Calculated properties

At the transition-state theory on rev-vdW-DF2//r2SCAN+rVV10 level, the reaction MoOF4 → MoOF3* + F* at a full inhibitor layer of butanethiol (bound by BuSH → C4H9S* + ½ H2; 6.1 per nm²) on bare tungsten(110) (A = 1.48 nm², P = 10 Pa) (remark: not checked against measurements; from a constrained structure, not a true saddle; the adsorbed precursor is ionized, so this holds only at about one per cell; the top may be a constrained point on the way into the layer; with estimated vibrations) shows an Arrhenius activation energy of the reaction from the adsorbed state at 400 °C of 2.11 eV and a log10 of the rate constant from the adsorbed state in s⁻¹ at 400 °C of -3.6.

At the transition-state theory on rev-vdW-DF2//r2SCAN+rVV10 level, the reaction Si-H* + MoCl5 → Si-MoCl4* + HCl on Si(110), with one H on each top Si atom (1.25 nm² cell, gas at 10 Pa) (remark: this method missed its lab check on sticking probabilities; a spin crossing wasn't calculated) shows an Arrhenius activation energy of the reaction from the adsorbed state at 250 °C of 1.28 eV, a log10 of the rate constant from the adsorbed state in s⁻¹ at 250 °C of 2.6, a log10 kr (reverse reaction, kr in s⁻¹) at 250 °C of 10.4 and a log10 of the reaction probability at 250 °C of -10.5.

According to transition-state theory on ωB97M-V//r2SCAN+rVV10, the reaction Ru(tmm)(CO)3 → RuC7H6O3* (in which the surface's O-H bond parts; Ru(tmm)(CO)3 = tricarbonyl(trimethylenemethane)ruthenium) at a full inhibitor layer of aniline (bound by aniline + OH* → C6H6N* + H2O; 3.3 per nm²), less one molecule per cell, on hydroxyl-covered hexagonal La2O3(0001) (OH coverage 10.0 nm⁻²) (A = 1.20 nm², P = 10 Pa) (remark: not checked against measurements; the slab has a lower form; the surface has many forms, and lower ones may exist; with estimated vibrations) has an Arrhenius activation energy of the reaction from the adsorbed state at 250 °C of 1.15 eV, a log10 of the rate constant from the adsorbed state in s⁻¹ at 250 °C of 1.3 and a log10 of the forward rate per site in s⁻¹ at 250 °C, ignoring the reverse reaction of -4.3.

At the transition-state theory on optB88-vdW//r2SCAN+rVV10 level, the reaction O-H* + Hf(OtBu)4 → O-Hf(OtBu)3* + tBuOH (Hf(OtBu)4 = tetrakis(tert-butoxo)hafnium) on amorphous Si2N2O substrate exposing 1.7 NH2, 3.4 OH and 3.4 NH sites per square nanometer (A = 1.18 nm², P = 10 Pa) (remark: r2SCAN+rVV10 missed its lab check on sticking probabilities; a lower, reacted state exists; crowded by its periodic images; its edge-sharing tetrahedra may be unusually reactive; one patch of a glass that a learned potential made; the slab has a lower form) shows an Arrhenius activation energy of the reaction from the adsorbed state at 250 °C of 0.26 eV, a log10 of the rate constant from the adsorbed state in s⁻¹ at 250 °C of 10.2, a log10 kr (reverse reaction, kr in s⁻¹) at 250 °C of 11.6 and a log10 of the reaction probability at 250 °C of 0.0.